DFT results

LiCrSi2O6 in P21/c
functional: r2SCAN+U
average electron effective mass: 8.00 mₑ

Ba3RhO5 in P4/mbm, No. 127
functional: r2SCAN
average electron effective mass: 3.10 mₑ

BaZnSi3O8 in P-1, No. 2
functional: r2SCAN
average electron effective mass: 0.48 mₑ

KCmGeS4 in P21, No. 4
functional: r2SCAN+rVV10
average electron effective mass: 1.50 mₑ

IrI4 in C2/m, No. 12
functional: r2SCAN+rVV10
average electron effective mass: 1.50 mₑ

Sr6Bi2SbP in P21/c
functional: r2SCAN+rVV10
average electron effective mass: 0.17 mₑ

Zn2ZrF8 in C2/m, No. 12
functional: r2SCAN
average electron effective mass: 0.95 mₑ

Ba5BiSbO2 in P4/mmm, No. 123
functional: r2SCAN+rVV10
average electron effective mass: 0.27 mₑ

RbPbNbO4 in P21/m, No. 11
functional: r2SCAN
average electron effective mass: 0.95 mₑ

Cd6NiO8 in Fm-3m, No. 225
functional: r2SCAN+U
average electron effective mass: 0.23 mₑ

Li2YScSe4 in P2/m
functional: r2SCAN
average electron effective mass: 0.63 mₑ

C5H9DyN2O8 in C2221
functional: r2SCAN+rVV10
average electron effective mass: 6.50 mₑ

CdIn6Cl8 in R-3, No. 148
functional: r2SCAN+rVV10
average electron effective mass: 1.40 mₑ

Na8Sb2S in C2/m, No. 12
functional: r2SCAN+rVV10
average electron effective mass: 0.16 mₑ

Te2O3F3 in R-3
functional: r2SCAN+rVV10
average electron effective mass: 1.70 mₑ

C3H7ClN6 in C2/m, No. 12
functional: r2SCAN+rVV10
average electron effective mass: 3.90 mₑ

CsTl2Sn2Cl7 in Imm2, No. 44
functional: r2SCAN+rVV10
average electron effective mass: 1.50 mₑ

Ba2IBrF2 in P4mm, No. 99
functional: r2SCAN+rVV10
average electron effective mass: 0.49 mₑ

PbMgSi2O6 in C2/c, No. 15
functional: r2SCAN
average electron effective mass: 0.88 mₑ

SrLaCu2AmO6 in I4mm
functional: r2SCAN
average electron effective mass: 2.00 mₑ

RbNa2VS4 in I-42m, No. 121
functional: r2SCAN+rVV10
average electron effective mass: 1.40 mₑ

In3AsTeSe2 in Cm, No. 8
functional: r2SCAN+rVV10
average electron effective mass: 0.12 mₑ

Na3U2VS6 in C2/m, No. 12
functional: r2SCAN
average electron effective mass: 24.00 mₑ

Ba2NbMoN5 in Cmc21, No. 36
functional: r2SCAN
average electron effective mass: 1.20 mₑ

KH2SCl in Pmma, No. 51
functional: r2SCAN+rVV10
average electron effective mass: 0.49 mₑ

CsAgCu2S2 in C2/m
functional: r2SCAN+rVV10
average electron effective mass: 0.50 mₑ

Cs2Sc2ZrTe6 in C2/m, No. 12
functional: r2SCAN+rVV10
average electron effective mass: 0.68 mₑ

RbLiThS3 in Cmcm, No. 63
functional: r2SCAN+rVV10
average electron effective mass: 1.00 mₑ

Na3LiMn2O6 in C2/m, No. 12
functional: r2SCAN+U
average electron effective mass: 2.20 mₑ

Y3In5O12 in Ia-3d, No. 230
functional: r2SCAN
average electron effective mass: 0.32 mₑ

Ca2SnRuO6 in P21/c, No. 14
functional: r2SCAN
average electron effective mass: 4.60 mₑ

HfSnTe4 in Cmc21, No. 36
functional: r2SCAN+rVV10
average electron effective mass: 0.45 mₑ